Compound	Symmetry	Functional	Alloy formation enthalpy from the F4̄3m parent compounds GaN and InN [meV atom⁻¹]
cubic InGa₃N₄	P4̄3m	PET-MAD-S 1.6+D3(BJ) (machine-learned potential)	44.76